DFT results

uncovered (111) face of palladium, surface Pd atom (bonded to 9 Pd, and to W of the adsorbate; 0.1 Å below the adsorbate-free surface's top heavy atom; one of 2 alike) beside the adsorbed product of the step WCl5 → WCl4* + Cl*, coverage 0.95 per nm²
functional: r²SCAN ΔSCF on r²SCAN+rVV10 geometries
remark: its lab check passed, but had no case like this; the product may have lower forms
Pd 3d5/2 core-level binding energy (CLBE, Fermi-level reference, aligned to one measured peak): 335.95 eV
EB(Pd 3d5/2) − EB(substrate Pd 3d5/2): 0.87 eV
initial-state component of the Pd 3d5/2 binding energy shift with respect to the substrate line: 0.49 eV
ΔBE_final(Pd 3d5/2) vs. substrate peak: 0.38 eV